First-principles data

When trisilylamine adsorbed on fluorinated bixbyite Y2O3(111), with 3.1 bridging F per nm² (coverage 0.52 per nm², intact) is calculated with ωB97M-V//r2SCAN+rVV10 (remark: not checked against measurements), the energy of adsorption, negative when adsorption is favorable is -1.56 eV.
We ran RPBE on Mg migration in bulk fcc Ir (remark: the same calculation in r2SCAN missed its lab check) and found that its diffusion activation energy Q, including any defect formation is 3.97 eV.
When the band of the twist of NH2 bonded to Hf and Si (mixed with the wag of NH2 bonded to Hf and Si; one mode per cell) at the reacting site after the step N-H* + HfCl4 → N-HfCl3* + HCl on (101̄0) surface of β-Si₃N₄ bearing 4.5 NH₂ and 4.5 NH per square nanometer (1.3 nm² cell) is calculated with DFT (PBEsol) (remark: not checked against measurements; the product may have lower forms), the infrared intensity per cell for polarization perpendicular to the surface is 18 km/mol.
When an O atom (bonded to 2 In, 1 Ga and 1 Zn; 2.91 Å from the defect) at interstitial H (charge -1; as H on metal; nearest metals Ga at 1.9 Å, In at 1.9 Å, Ga at 3.0 Å, Ga at 3.2 Å and Ga at 3.3 Å) in amorphous 2:3:1 indium-gallium-zinc oxide is calculated with HSE06 on r2SCAN geometries (remark: such values missed their lab check; a learned potential made the glass; usually not the lowest form at this charge), the C_Q(¹⁷O) is 6.11 MHz.
We ran DFT (r2SCAN) on an extra Li atom in amorphous Ru80P20 (relaxed from the largest voids, mean over sites) (remark: a learned potential made the glass) and found that its Bader charge of Li at its equilibrium site is 0.82 e, its volume assigned to lithium at rest by Bader partitioning of the charge density is 2.6 Å³, its atomic magnetic moment of Li at a local energy minimum is 0 μB and its relaxed NN distance around Li is 2.34 angstrom.
We ran r2SCAN with HSE06 band edges + a polaron self-interaction correction on Sc on Hf's site in HfZrO4 (P21) (an ordered alloy) (remark: a charge may not be stable; such peaks were too low in GaN; this method missed its lab check on levels) and found that its luminescence band maximum for radiative capture of an electron by the defect with charge 0 is 3.68 eV.
We ran DD-PBE0 on HSE06 geometries on a complex of a nitrogen-on-oxygen substitution and the aluminum vacancy in theta-Al₂O₃ (charge 0, spin 1, on the Al site with 4 O at a mean 1.77 Å and the O site with 3 Al at a mean 1.83 Å, about Cs symmetry, nucleus: Al with 4 O at 1.76 to 1.84 Å and 1 N at 2.30 Å, 2.3 Å from the atom with the most spin, mean of 2 alike) and found that its e²qQ/h of ²⁷Al is 6.70 MHz and its N↑ − N↓ in the atom's Voronoi cell is 0.011 electrons.
When Se on O's site in bixbyite In2O3 (Ia-3) (charge +1, spin 1/2, about C1 symmetry) is calculated with r2SCAN on HSE06 geometries (remark: this charge is never the stable one), the N↑ − N↓ summed over all In atoms is 0.04 electrons, the N↑ − N↓ summed over all O atoms is 0.56 electrons and the N↑ − N↓ summed over all Se atoms is 0.40 electrons.
We ran optB88-vdW//rev-vdW-DF2 on the reaction RhCp(CO)2* → RhCp(CO)* + CO* on Rh(111) precovered with 5.7 CO per nm² (1.57 nm² cell) (remark: the same calculation in rev-vdW-DF2 missed its lab check on clean surfaces' barriers; the clean surface's value is doubtful) and found that its transition-state destabilisation relative to the clean surface, both energies referenced to the gas (positive = less stable) is -0.32 eV.
We ran r2SCAN+rVV10 on the reaction O-AlEt2* + H → O-AlEt* + C2H6 (ligand's removal by a hydrogen atom; following O-H* + AlEt3 → O-AlEt2* + C2H6; the grafted Al is bonded to one O and one OH of the surface) on α-cristobalite SiO₂(101) at a hydroxyl coverage of 4.9 nm⁻² (one OH per silanol Si) (1.63 nm² cell) and found that its saddle-point distance R(H···C) of the bond formed in the reaction is 1.50 angstrom, its TS bond length of the scissile Al-C bond is 2.15 angstrom and its lower bound on the magnitude of the TS imaginary frequency is 1168 cm^-1.
We ran HSE06 on r2SCAN geometries on an In atom (bonded to 6 O at 2.05 to 2.40 Å) in amorphous 5:1:6 indium-gallium-zinc oxide (defect-free, quenched sample 6) (remark: such values missed their lab check, which had only other elements; a learned potential made the glass) and found that its ¹¹⁵In NMR quadrupolar coupling parameter C_Q is -347 MHz.
When a P-3m1 hexagonal La₂O₃ (0001) film, free-standing, 4 cation layers (indexed on a 3.9 × 3.9 × 6.1 Å cell, 2×2 cell, with 1 H2O taken up on each face per 53 Å² cell) is calculated with r2SCAN+rVV10 (remark: not checked against measurements; it may have no barrier to the lower form; only metastable), the interlayer relaxation between cation layers 1 and 2 relative to the bulk (numbered from the surface, averaged over both faces) is 0.2 % and the interlayer relaxation between cation layers 2 and 3 relative to the bulk (numbered from the surface, averaged over both faces) is 2.0 %.
We ran DD-r2SCAN on a complex of a fluorine-on-nitrogen substitution and a manganese-on-gallium substitution in wurtzite GaN (net spin 4 μB at charge 0 and 5 μB at charge -1) (remark: one charge is never the lowest (negative U); may be a broken-symmetry spin state; it has rearranged away from the named sites) and found that its (−/0) thermodynamic transition level above the valence band edge is 3.19 eV and its (−/0) thermodynamic transition level below the conduction band edge is 0.50 eV.
We ran DFT (r2SCAN) on a complex of a cadmium-on-indium substitution and hydrogen in an interstitial position in zinc-blende InP (charge 0) and found that its Bader charge of one P atom 2.5 Å from the defect center is -0.10 e, its avg. Bader charge (3 P sites, 2.8 Å from defect center) is -0.82 e, its avg. Bader charge (3 In sites, 3.9 Å from defect center) is 0.82 e, its avg. Bader charge (4 In sites, 4.2 Å from defect center) is 0.83 e and its avg. Bader charge (3 In sites, 4.6 Å from defect center) is 0.81 e.
We ran DFT (r2SCAN) on a knocked-on aluminum atom in AlSb (No. 216) (bonded to 4 Sb, 144-atom cell at 0 K, kicked about 3° off [-1-1-1], 68° from pointing at a bonded neighbour, on a line that passes 2.3 Å from the Sb atom 4.6 Å ahead, one trajectory after a recoil of 24.8 eV) (remark: not checked against measurements; may depend on the cell's size, as an interstitial ended nearer an image of its vacancy; run without spin, though a magnetic state lies lower) and found that its stored energy E_stored of the displacement damage after structural relaxation is 4.77 eV.
We ran DFT (r2SCAN) on a Ga atom (neighbours O at 1.82, 1.85, 1.88 and 1.90 Å; nearest metal Zn at 2.90 Å; 2.59 Å from the defect) at interstitial H (charge +1; as a hydroxyl; nearest metals Ga at 2.6 Å, In at 2.6 Å, In at 2.8 Å, In at 3.0 Å and In at 3.3 Å) in amorphous 4:1:1 indium-gallium-zinc oxide (remark: not checked against measurements; a learned potential made the glass; the structure isn't a minimum in HSE06; includes a lasting rearrangement of the glass; without the cell's charged background, about 0.2 eV higher per unit of positive charge; with the core hole its sign may differ) and found that its Ga 1s XPS binding energy shift (initial-state approximation) referenced to the mean of all Ga sites in the defect-free film is 0.36 eV and its Ga 1s binding energy shift in the initial-state approximation, relative to the same atom without the defect is 0.31 eV.
We ran hybrid DFT (HSE06) on a manganese-on-zirconium substitution in monoclinic O₂Zr (No. 14) (charge +1, spin 2, about C1 symmetry, nucleus: Mn with 6 O at 1.83 to 2.05 Å, part of the defect and with the most spin) (remark: not checked against measurements) and found that its ⁵⁵Mn quadrupole coupling constant C_Q is 27.9 MHz and its η_EFG is 0.77.
We ran ωB97X-D3(BJ) on the product complex of the gas-phase reaction MoH2Cp2 + SiH(NH2)3 → MoH3Cp + Si(NH2)3(cyclo[CHCHCHCHCH]) (singlet; second reactant: a molecular model of a hydride on nitride; surface modeled: silicon nitride) and found that its Mo–C distance (bond broken in the reaction) is 2.23 angstrom, its Mo-C Mayer bond order (bond broken by the reaction) is 2.52, its Si–H distance (bond broken in the reaction) is 2.64 angstrom, its Si-H Mayer bond order (bond broken by the reaction) is 0.00, its Mo–H distance (bond formed in the reaction) is 1.66 angstrom and its Mayer bond order of the Mo–H bond formed in the reaction is 0.84.
When the etch step (*Ge)2(*GeH)GeH + Br(g) → (*Ge)2(*GeH)Ge• + HBr(g) (Br• taking H) on Ge(100)-2×1 with the dangling bond of every dimer atom saturated by one H (1.28 nm² cell) is calculated with r2SCAN+rVV10 (remark: its k-points omit Γ, so the gap may be too wide; the path is probably at a poor site), the slab HOMO energy vs. vacuum after reaction, with any gas-phase product removed is -4.94 eV and the E_LUMO − E_vac of the slab (after the step, any gaseous product desorbed) is -4.18 eV.
When an O atom (bonded to 2 Ga and 1 Zn; 3.70 Å from the defect) at interstitial H (charge -1; as a hydroxyl; nearest metals Ga at 2.4 Å, Zn at 2.4 Å, Zn at 2.5 Å, Ga at 3.0 Å and Ga at 3.4 Å) in amorphous Ga-Zn oxide (Ga:Zn = 2:1) is calculated with HSE06 on r2SCAN geometries (remark: such values missed their lab check; a learned potential made the glass; metals trap two of the electrons; includes a lasting rearrangement of the glass), the C_Q(¹⁷O) is 4.72 MHz.
When a complex of a boron-on-carbon substitution and a magnesium-on-silicon substitution in 4H-CSi (on the quasi-cubic site of C and the quasi-cubic site of Si, net spin 1 μB at charge +2 and 2 μB at charge +1) is calculated with hybrid DFT (HSE06) (remark: it has rearranged away from the named sites; one charge is never the lowest (negative U); the same atoms are lower as another defect; from an extrapolated curve; such barriers missed their lab check, and real ones can be far lower), the classical electron capture barrier at charge +2 from the configuration coordinate diagram is 0.76 eV and the E_b,p (classical, CC diagram, q = +1 before capture) is 0.88 eV.
We ran ωB97M-V//ωB97X-D3(BJ) on the protolytic elimination of HI from Ti(OH)₂I₂ + H₂O to form Ti(OH)₃I in the gas phase and found that its transmission coefficient κ (Eckart tunneling, highest TS, 100 °C) is 1.5, its transmission coefficient κ (Eckart tunneling, highest TS, 200 °C) is 1.3, its transmission coefficient κ (Eckart tunneling, highest TS, 300 °C) is 1.2 and its transmission coefficient κ (Eckart tunneling, highest TS, 400 °C) is 1.1.
We ran PBEsol on r2SCAN geometries on palladium diffusion via vacancies in AlOs (No. 221) (on Al's site, paired with a vacancy of Al) (remark: not checked against measurements; a lower, disordered structure isn't counted; an upper bound; activation energies built on it missed their lab check) and found that its activation energy for migration in three dimensions is 4.14 eV and its peak energy of the highest impurity–vacancy exchange step, measured from the most strongly bound impurity–vacancy pair is 1.28 eV.
When CH2OH adsorbed on Ru(0001) precovered with 1.9 (Cp) per nm² (1.59 nm² cell) is calculated with RPBE//rev-vdW-DF2 (remark: the same calculation in rev-vdW-DF2 missed its lab check on clean surfaces), the ΔE_f (vs. CH₄(g), H₂O(g), H₂(g)) is 2.00 eV.